Within r2SCAN+rVV10, La,Al-codoped m-ZrO<sub>2</sub> (P21/c), 6.25% La and 6.25% Al per cation site, compensating V_O on 3.12% of O sites (stress-free, Zr<sub>28</sub>La<sub>2</sub>Al<sub>2</sub>O<sub>62</sub> SQS supercell, one configuration) (remark: not checked against measurements; the polar phase is strongly distorted) is found to have a ΔE vs. Pca2_1 of -15.9 meV per formula unit.
Within r2SCAN meta-GGA, tetragonal (P42/nmc) Hf<sub>0.5</sub>Zr<sub>0.5</sub>O<sub>2</sub> doped with Mo on 12.5% of the cation sites and charge-compensating vacancies on 6.25% of the cation sites (stress-free, Zr<sub>14</sub>Hf<sub>12</sub>Mo<sub>4</sub>O<sub>64</sub> SQS supercell, one configuration) (remark: the same calculation in r2SCAN+rVV10 missed its lab check; the tetragonal cell is distorted, and is tetragonal only on average) is found to have a ΔE vs. Pca2_1 of -20.5 meV per formula unit.
Within HSE06 on r2SCAN+rVV10 geometries, antipolar orthorhombic (Pbca) ZrO<sub>2</sub> doped with 18.8 cat.% Dy, charge-compensated by oxygen vacancies on 4.69% of the O sites (stress-free, Zr<sub>26</sub>Dy<sub>6</sub>O<sub>61</sub> SQS supercell, one configuration) (remark: not checked against measurements; the polar phase is strongly distorted; a more distorted form of the stress-free polar phase is lower; the antipolar phase is strongly distorted; a more distorted form of the stress-free antipolar phase is lower) is found to have a ΔE vs. Pca2_1 of -8.9 meV per formula unit.
antipolar orthorhombic HfO<sub>2</sub> (Pbca) with 3.12% of the cations replaced by Sc and 1.56% of the anions by F (stress-free, Hf<sub>31</sub>ScO<sub>63</sub>F SQS supercell, one configuration) was studied in HSE06 on r2SCAN+rVV10 geometries (remark: not checked against measurements), where its ΔE vs. Pca2_1 equals -12.2 meV per formula unit.
antipolar orthorhombic (Pbca) ZrO<sub>2</sub> doped with 6.25 cat.% In, charge-compensated by oxygen vacancies on 1.56% of the O sites (stress-free, Zr<sub>30</sub>In<sub>2</sub>O<sub>63</sub> SQS supercell, one configuration) was studied in r2SCAN+rVV10 (remark: not checked against measurements), where its ΔE vs. Pca2_1 equals -10.7 meV per formula unit.
P21/c-phase HfO<sub>2</sub> with 3.12% of the cation sites taken by Gd and 1.56% of the anion sites taken by F (stress-free, Hf<sub>31</sub>GdO<sub>63</sub>F SQS supercell, one configuration) was studied in HSE06 on r2SCAN+rVV10 geometries (remark: not checked against measurements), where its ΔE vs. Pca2_1 equals -64.9 meV per formula unit.
Y-doped m-ZrO<sub>2</sub> (P21/c), 6.25 cat% Y, with 1.56% compensating O vacancies (stress-free, Zr<sub>30</sub>Y<sub>2</sub>O<sub>63</sub> SQS supercell, one configuration) was studied in DFT (PBEsol) (remark: not checked against measurements), where its ΔE vs. Pca2_1 equals -43.8 meV per formula unit.
Within DFT-LDA, tetragonal (P42/nmc) HfO2 with Al on 12.5% of the cation sites and compensating vacancies on 3.12% of the O sites, with the dopants filling adjacent cation planes in turn, normal to the polar phase's a axis (σ = 0, Hf<sub>28</sub>Al<sub>4</sub>O<sub>62</sub> supercell) (remark: the same calculation in r2SCAN+rVV10 missed its lab check; the tetragonal cell is distorted, and is tetragonal only on average) is found to have a ΔE vs. Pca2_1 of -0.8 meV per formula unit.
Within r2SCAN meta-GGA, HfO<sub>2</sub> in the tetragonal P42/nmc structure with Nb replacing 6.25% of the cations and N replacing 3.12% of the anions (stress-free, Hf<sub>30</sub>Nb<sub>2</sub>O<sub>62</sub>N<sub>2</sub> SQS supercell, one configuration) (remark: the same calculation in r2SCAN+rVV10 missed its lab check; the tetragonal cell has distorted in this method) is found to have a ΔE vs. Pca2_1 of 65.7 meV per formula unit.
Within r2SCAN meta-GGA, cerium-doped ZrO<sub>2</sub>, monoclinic P21/c polymorph, 3.12% cation-site doping (stress-free, Zr<sub>31</sub>CeO<sub>64</sub> SQS supercell, one configuration) (remark: not checked against measurements) is found to have a ΔE vs. Pca2_1 of -43.8 meV per formula unit.
(Lu, Ta)-codoped t-ZrO<sub>2</sub> (P42/nmc) with dopants on 6.25% and 6.25% of cation sites, respectively (stress-free, Zr<sub>28</sub>Lu<sub>2</sub>Ta<sub>2</sub>O<sub>64</sub> SQS supercell, one configuration) was studied in HSE06 on r2SCAN+rVV10 geometries (remark: the same calculation in r2SCAN+rVV10 missed its lab check), where its ΔE vs. Pca2_1 equals 27.0 meV per formula unit.
antipolar orthorhombic (Pbca) ZrO<sub>2</sub> doped with 12.5 cat.% Sc, charge-compensated by oxygen vacancies on 3.12% of the O sites (stress-free, Zr<sub>28</sub>Sc<sub>4</sub>O<sub>62</sub> SQS supercell, one configuration) was studied in r2SCAN+rVV10 (remark: not checked against measurements; the polar phase is strongly distorted), where its ΔE vs. Pca2_1 equals -1.8 meV per formula unit.
Within r2SCAN+rVV10, Sn-doped tetragonal ZrO<sub>2</sub> (P42/nmc) with 6.25% of the cation sites substituted (stress-free, Zr<sub>30</sub>Sn<sub>2</sub>O<sub>64</sub> SQS supercell, one configuration) (remark: this method missed its lab check) is found to have a ΔE vs. Pca2_1 of 25.2 meV per formula unit.
antipolar orthorhombic (Pbca) ZrO<sub>2</sub> doped with 12.5 cat.% Y, charge-compensated by oxygen vacancies on 3.12% of the O sites (stress-free, Zr<sub>28</sub>Y<sub>4</sub>O<sub>62</sub> SQS supercell, one configuration) was studied in r2SCAN meta-GGA (remark: not checked against measurements; a more distorted form of the stress-free polar phase is lower), where its ΔE vs. Pca2_1 equals -15.1 meV per formula unit.
Within r2SCAN meta-GGA, tetragonal (P42/nmc) HfO<sub>2</sub> co-doped with Al on 3.12% and Gd on 3.12% of the cation sites, with compensating vacancies on 1.56% of the O sites (stress-free, Hf<sub>30</sub>AlGdO<sub>63</sub> SQS supercell, one configuration) (remark: the same calculation in r2SCAN+rVV10 missed its lab check; the tetragonal cell is distorted, and is tetragonal only on average) is found to have a ΔE vs. Pca2_1 of 18.8 meV per formula unit.
antipolar orthorhombic (Pbca) Hf0.5Zr0.5O2 with Zn on 6.25% of the cation sites and compensating vacancies on 3.12% of the O sites (stress-free, one quasi-random Hf15Zr15Zn2O62 cell) was studied in DFT-LDA (remark: not checked against measurements), where its ΔE vs. Pca2_1 equals -9.4 meV per formula unit.
Within DFT (PBEsol), Al,Sc-codoped m-Hf<sub>0.5</sub>Zr<sub>0.5</sub>O<sub>2</sub> (P21/c), 6.25% Al and 6.25% Sc per cation site, compensating V_O on 3.12% of O sites (stress-free, Hf<sub>14</sub>Zr<sub>14</sub>Al<sub>2</sub>Sc<sub>2</sub>O<sub>62</sub> SQS supercell, one configuration) (remark: not checked against measurements; a more distorted form of the stress-free polar phase is lower) is found to have a ΔE vs. Pca2_1 of -53.4 meV per formula unit.
Within r2SCAN+rVV10, P42/nmc-phase Hf<sub>0.5</sub>Zr<sub>0.5</sub>O<sub>2</sub> whose cation sites are 12.5% Sc and whose O sites are 3.12% vacant, the vacancies compensating the dopant (stress-free, Hf<sub>14</sub>Zr<sub>14</sub>Sc<sub>4</sub>O<sub>62</sub> SQS supercell, one configuration) (remark: this method missed its lab check) is found to have a ΔE vs. Pca2_1 of 4.9 meV per formula unit.
Hf<sub>0.5</sub>Zr<sub>0.5</sub>O<sub>2</sub> (Pbcn, SG 60) with manganese at 3.12% of cation sites, charge neutrality being kept by oxygen vacancies at 1.56% of oxygen sites (stress-free, Zr<sub>16</sub>Hf<sub>15</sub>MnO<sub>63</sub> SQS supercell, one configuration) was studied in r2SCAN+rVV10 (remark: not checked against measurements), where its ΔE vs. Pca2_1 equals 102.9 meV per formula unit.
Within DFT-LDA, tetragonal (P42/nmc) HfO2 with Er on 12.5% of the cation sites and compensating vacancies on 3.12% of the O sites (stress-free, one quasi-random Hf28Er4O62 cell) (remark: the same calculation in r2SCAN+rVV10 missed its lab check; the tetragonal cell is distorted, and is tetragonal only on average) is found to have a ΔE vs. Pca2_1 of -18.1 meV per formula unit.
Within DFT-LDA, the antipolar Pbca phase of ZrO<sub>2</sub> with 3.12% of the cations replaced by Al, another 3.12% by Ga and 1.56% of the O atoms removed for charge compensation (stress-free, Zr<sub>30</sub>AlGaO<sub>63</sub> SQS supercell, one configuration) (remark: not checked against measurements) is found to have a ΔE vs. Pca2_1 of 1.8 meV per formula unit.
Within HSE06 on r2SCAN+rVV10 geometries, P42/nmc-phase Hf<sub>0.5</sub>Zr<sub>0.5</sub>O<sub>2</sub> whose cation sites are 18.8% La and whose O sites are 4.69% vacant, the vacancies compensating the dopant (stress-free, Hf<sub>13</sub>Zr<sub>13</sub>La<sub>6</sub>O<sub>61</sub> SQS supercell, one configuration) (remark: the same calculation in r2SCAN+rVV10 missed its lab check; the polar phase is strongly distorted; the tetragonal cell is distorted, and is tetragonal only on average; nearer to cubic than to tetragonal) is found to have a ΔE vs. Pca2_1 of -70.3 meV per formula unit.
tetragonal (P42/nmc) ZrO<sub>2</sub> co-doped with Al on 6.25% and Sc on 6.25% of the cation sites, with compensating vacancies on 3.12% of the O sites (stress-free, Zr<sub>28</sub>Al<sub>2</sub>Sc<sub>2</sub>O<sub>62</sub> SQS supercell, one configuration) was studied in r2SCAN+rVV10 (remark: this method missed its lab check; a more distorted form of the stress-free polar phase is lower; the tetragonal cell is distorted, and is tetragonal only on average), where its ΔE vs. Pca2_1 equals -44.9 meV per formula unit.
non-polar orthorhombic (Pbcn) HfO2 with Te on 12.5% of the cation sites (stress-free, one quasi-random Hf28Te4O64 cell) was studied in r2SCAN meta-GGA (remark: not checked against measurements), where its ΔE vs. Pca2_1 equals 34.4 meV per formula unit.
Within r2SCAN+rVV10, the antipolar Pbca phase of ZrO<sub>2</sub> with 6.25% of the cations replaced by La, another 3.12% by Si and 1.56% of the O atoms removed for charge compensation (stress-free, Zr<sub>29</sub>La<sub>2</sub>SiO<sub>63</sub> SQS supercell, one configuration) (remark: not checked against measurements) is found to have a ΔE vs. Pca2_1 of -2.1 meV per formula unit.
Within DFT (PBEsol), La,Al-codoped m-HfO<sub>2</sub> (P21/c), 3.12% La and 3.12% Al per cation site, compensating V_O on 1.56% of O sites (stress-free, Hf<sub>30</sub>LaAlO<sub>63</sub> SQS supercell, one configuration) (remark: not checked against measurements) is found to have a ΔE vs. Pca2_1 of -42.3 meV per formula unit.
Within DFT (PBEsol), antipolar orthorhombic ZrO<sub>2</sub> (Pbca) with 3.12% of the cations replaced by Gd and 1.56% of the anions by F (stress-free, Zr<sub>31</sub>GdO<sub>63</sub>F SQS supercell, one configuration) (remark: not checked against measurements) is found to have a ΔE vs. Pca2_1 of -9.9 meV per formula unit.
Within DFT (PBEsol), monoclinic (P21/c) HfO2 with Gd on 6.25% of the cation sites, Sc on 6.25% of the cation sites and compensating vacancies on 3.12% of the O sites (stress-free, one quasi-random Hf28Gd2Sc2O62 cell) (remark: not checked against measurements) is found to have a ΔE vs. Pca2_1 of -45.9 meV per formula unit.
the antipolar Pbca phase of HfO<sub>2</sub> with 6.25% of the cations replaced by La, another 6.25% by Al and 3.12% of the O atoms removed for charge compensation (stress-free, Hf<sub>28</sub>La<sub>2</sub>Al<sub>2</sub>O<sub>62</sub> SQS supercell, one configuration) was studied in DFT-LDA (remark: not checked against measurements; the polar phase is strongly distorted), where its ΔE vs. Pca2_1 equals -9.5 meV per formula unit.
the monoclinic P21/c phase of ZrO<sub>2</sub> with 12.5% of its cations replaced by germanium atoms grouped on neighbouring sites (σ = 0, Zr<sub>28</sub>Ge<sub>4</sub>O<sub>64</sub> supercell) was studied in HSE06 on r2SCAN+rVV10 geometries (remark: not checked against measurements; the monoclinic phase is strongly distorted), where its ΔE vs. Pca2_1 equals -30.1 meV per formula unit.
Within r2SCAN+rVV10, tetragonal (P42/nmc) Hf0.5Zr0.5O2 with Al on 6.25% of the cation sites, Y on 6.25% of the cation sites and compensating vacancies on 3.12% of the O sites (stress-free, one quasi-random Hf14Zr14Al2Y2O62 cell) (remark: this method missed its lab check; the tetragonal cell is distorted, and is tetragonal only on average) is found to have a ΔE vs. Pca2_1 of -53.0 meV per formula unit.
tetragonal ZrO<sub>2</sub> in P42/nmc with La at 6.25% of the cation sites, compensating O vacancies at 1.56% and non-compensating O vacancies at 1.56% of the O sites (stress-free, Zr<sub>30</sub>La<sub>2</sub>O<sub>62</sub> SQS supercell, one configuration) was studied in r2SCAN meta-GGA (remark: the same calculation in r2SCAN+rVV10 missed its lab check), where its ΔE vs. Pca2_1 equals -4.3 meV per formula unit.